V$_2$N (P-31m), magnesium diffusion via vacancies, substitutional on the V site, paired with a V vacancy, chemical potentials limited by the elemental phases or spontaneous vacancy formation, competing compounds neglected by optB86b-vdW on r2SCAN geometries (remark: the same calculation in r2SCAN missed its lab check; diffusion in real samples may be far faster) => diffusion activation energy at the equilibrium vacancy concentration under V-rich conditions 5.32 eV, diffusion activation energy at the equilibrium vacancy concentration under N-rich conditions 3.68 eV
Zr (P6$_3$/mmc), chromium diffusion via vacancies, substitutional on the Zr site, paired with V_Zr by PBEsol on r2SCAN geometries (remark: the same calculation in r2SCAN missed its lab check on differences between solutes) => activation energy of diffusion with equilibrium vacancies 2.97 eV, activation energy for diffusion with a frozen-in vacancy concentration 0.79 eV
IrO$_2$ (P4$_2$/mnm), scandium diffusion via vacancies, substitutional on the Ir site, paired with an Ir vacancy, chemical potentials limited by the elemental phases or spontaneous vacancy formation, competing compounds neglected by r2SCAN (remark: this method missed its lab check; diffusion in real samples may be far faster) => diffusion activation energy at the equilibrium vacancy concentration under Ir-rich conditions 8.69 eV, diffusion activation energy at the equilibrium vacancy concentration under O-rich conditions 5.83 eV
ScAl (Pm-3m), yttrium diffusion via vacancies, Y_Al + V_Al start, lowest-energy pair with Y on the Sc site, rich limits from the elemental phases or spontaneous vacancy formation, competing phases ignored by RPBE on r2SCAN geometries (remark: the same calculation in r2SCAN missed its lab check; the whole cell distorts, so it may depend on the cell's size; an upper bound; diffusion in real samples may be far faster) => diffusion activation energy at the equilibrium vacancy concentration under Sc-rich conditions 2.60 eV, diffusion activation energy at the equilibrium vacancy concentration under Al-rich conditions 3.47 eV
RuTi (Pm-3m), Cd migration by the vacancy mechanism, on Ti's site, paired with a vacancy of Ti, rich limits set by the pure elements or spontaneous vacancies, ignoring other compounds by r2SCAN (remark: this method missed its lab check; may not be converged with the cell's size; an upper bound; diffusion in real samples may be far faster) => diffusion activation energy at the equilibrium vacancy concentration under Ru-rich conditions 4.92 eV, diffusion activation energy at the equilibrium vacancy concentration under Ti-rich conditions 6.62 eV
Ir (Fm-3m), rhodium diffusion via vacancies, substitutional on the Ir site, paired with V_Ir by PBEsol on r2SCAN geometries (remark: the same calculation in r2SCAN missed its lab check on differences between solutes) => activation energy of diffusion with equilibrium vacancies 4.61 eV, activation energy for diffusion with a frozen-in vacancy concentration 2.77 eV
NbSi$_2$ (P6$_2$22), ruthenium diffusion via vacancies, substitutional on the Nb site, paired with a Nb vacancy, chemical potentials limited by the elemental phases or spontaneous vacancy formation, competing compounds neglected by RPBE on r2SCAN geometries (remark: the same calculation in r2SCAN missed its lab check; an upper bound; diffusion in real samples may be far faster) => diffusion activation energy at the equilibrium vacancy concentration under Nb-rich conditions 8.12 eV, diffusion activation energy at the equilibrium vacancy concentration under Si-rich conditions 6.54 eV
RuAl (Pm-3m), lanthanum diffusion via vacancies, La_Ru + V_Ru start, lowest-energy pair with La on the Al site, rich limits from the elemental phases or spontaneous vacancy formation, competing phases ignored by PBEsol on r2SCAN geometries (remark: the same calculation in r2SCAN missed its lab check; an upper bound; diffusion in real samples may be far faster) => diffusion activation energy at the equilibrium vacancy concentration under Ru-rich conditions 3.74 eV, diffusion activation energy at the equilibrium vacancy concentration under Al-rich conditions 2.49 eV
IrSi (Pnma), Zr migration by the vacancy mechanism, on Ir's site, paired with a vacancy of Ir, axes b < a < c, rich limits set by the pure elements or spontaneous vacancies, ignoring other compounds by RPBE on r2SCAN geometries (remark: the same calculation in r2SCAN missed its lab check; may not be converged with the cell's size; diffusion in real samples may be far faster) => diffusion activation energy at the equilibrium vacancy concentration under Ir-rich conditions 3.60 eV, diffusion activation energy at the equilibrium vacancy concentration under Si-rich conditions 2.27 eV
MoP (P-6m2), Os migration by the vacancy mechanism, on P's site, paired with a vacancy of P, rich limits set by the pure elements or spontaneous vacancies, ignoring other compounds by RPBE on r2SCAN geometries (remark: the same calculation in r2SCAN missed its lab check; an upper bound; diffusion in real samples may be far faster) => diffusion activation energy at the equilibrium vacancy concentration under Mo-rich conditions 2.76 eV, diffusion activation energy at the equilibrium vacancy concentration under P-rich conditions 4.01 eV
Mo$_3$Si (Pm-3n), zinc diffusion via vacancies, substitutional on the Mo site, paired with a Mo vacancy, chemical potentials limited by the elemental phases or spontaneous vacancy formation, competing compounds neglected by r2SCAN (remark: this method missed its lab check; an upper bound; diffusion in real samples may be far faster) => diffusion activation energy at the equilibrium vacancy concentration under Mo-rich conditions 4.09 eV, diffusion activation energy at the equilibrium vacancy concentration under Si-rich conditions 3.65 eV
Ti$_3$SiC$_2$ (P6$_3$/mmc), beryllium diffusion via vacancies, substitutional on the Si site, paired with V_Si by RPBE on r2SCAN geometries (remark: the same calculation in r2SCAN missed its lab check; diffusion in real samples may be far faster) => equilibrium-vacancy diffusion activation energy with μ_Si set to bulk Si 2.73 eV
MoC (P-6m2), Cr migration by the vacancy mechanism, on Mo's site, paired with a vacancy of Mo, rich limits set by the pure elements or spontaneous vacancies, ignoring other compounds by optB86b-vdW on r2SCAN geometries (remark: the same calculation in r2SCAN missed its lab check; diffusion in real samples may be far faster) => diffusion activation energy at the equilibrium vacancy concentration under Mo-rich conditions 9.12 eV, diffusion activation energy at the equilibrium vacancy concentration under C-rich conditions 8.67 eV
Ti2N (P42/mnm), Sb migration by the vacancy mechanism, on Ti's site, paired with a vacancy of Ti, rich limits set by the pure elements or spontaneous vacancies, ignoring other compounds by r2SCAN (remark: this method missed its lab check; may not be converged with the cell's size; diffusion in real samples may be far faster) => diffusion activation energy at the equilibrium vacancy concentration under Ti-rich conditions 4.20 eV, diffusion activation energy at the equilibrium vacancy concentration under N-rich conditions 2.00 eV
HfC (Fm-3m), cadmium diffusion via vacancies, substitutional on the C site, paired with a C vacancy, chemical potentials limited by the elemental phases or spontaneous vacancy formation, competing compounds neglected by r2SCAN (remark: this method missed its lab check; diffusion in real samples may be far faster) => diffusion activation energy at the equilibrium vacancy concentration under Hf-rich conditions 3.73 eV, diffusion activation energy at the equilibrium vacancy concentration under C-rich conditions 5.18 eV
PtAl$_2$ (Fm-3m), molybdenum diffusion via vacancies, substitutional on the Al site, paired with an Al vacancy, chemical potentials limited by the elemental phases or spontaneous vacancy formation, competing compounds neglected by PBEsol on r2SCAN geometries (remark: the same calculation in r2SCAN missed its lab check; diffusion in real samples may be far faster) => diffusion activation energy at the equilibrium vacancy concentration under Pt-rich conditions 2.64 eV, diffusion activation energy at the equilibrium vacancy concentration under Al-rich conditions 3.94 eV